First-principles data

We ran GGA-PBEsol on CaPtN in P4_2/mmc and found that its calculated energy gap is 0.00 eV.